DFT results

Task: estimate the rev-vdW-DF2 result for a supported Zn_5 cluster on NH2- and NH-covered β-Si3N4(10-10) (4.5 and 4.5 per nm², respectively) (minimum-energy configuration found, non-reacted with the surface) (remark: the same calculation in r2SCAN+rVV10 missed its lab check; may include a change of the surface itself).
Answer: energy cost of splitting off one atom as an isolated adatom 0.18 eV

Q: What does r2SCAN+rVV10 give for Mn4 cluster adsorbed on clean GaAs(110) (minimum-energy configuration found, non-reacted with the surface) (remark: this method missed its lab check; may include a change of the surface itself; an atom lies within the surface; includes a change of depth between the clusters; rests on an intact structure that is metastable against reacting with the surface; its magnetic state differs between methods)?
A: The energy cost of splitting off one atom as an isolated adatom is 0.28 eV.

Task: estimate the PBEsol result for Nb_3 cluster on the bare TiN(111) surface with Ti as the outermost layer (minimum-energy configuration found, non-reacted with the surface) (remark: the same calculation in r2SCAN+rVV10 missed its lab check; includes a change of the slab's own moment; the program warned about an electronic state; the slab's magnetism may be an artefact).
Answer: energy cost of splitting off one atom as an isolated adatom 0.98 eV and cohesive energy per atom of the adsorbed cluster, including its bonding to the surface, vs. free atoms (positive = bound) 6.77 eV

Task: estimate the r2SCAN+rVV10 result for a 6-atom Ir cluster on Si(111), with one CH3 on each top Si atom (lowest form found, unreacted with the surface) (remark: this method missed its lab check; may include a change of the surface itself; an atom lies within the surface; a much lower form counts as reacted only by a slightly stretched bond; includes the cost of raising sunken adatoms to the surface; a larger cell may hold a lower, longer shape; rests on an intact structure that is metastable against reacting with the surface).
Answer: energy cost of splitting off one atom as an isolated adatom -0.07 eV